Computed values

compound & space group & method & remark & result \\
\hline
Hg2Sn2Bi3As & C2, #5 & rSCAN & - & electronic DOS in a window of about ±0.4 eV centered on the Fermi energy 0.149 states/eV per atom \\
TiAuZn4 & P6/mmm, #191 & HSE & doubtful: it includes the strain energy of another functional's geometry & formation energy per atom -0.18 eV atom⁻¹ \\
Zr6ZnP2 & P-62m & MS2 & doubtful: it includes the strain energy of another functional's geometry & formation energy per atom -0.80 eV atom⁻¹ \\
full-Heusler TiNi2In & - & PBEsol+DMFT & - & calculated energy gap 0.00 eV \\